{"compound": "AlYCO", "space_group": "P6_3mc, No. 186", "system": "(11-20) slab, 5.1 Å slab", "method": "HSE06", "EA [eV]": 2.39}
{"compound": "Al2Ga3InAs6", "space_group": "P1, No. 1", "system": "point defect Sn_As (site 6 of 6), 1-in-12 replacement", "method": "LDA", "remark": "doubtful: it includes the strain energy of another functional's geometry", "ΔE_sub [eV]": 2.01}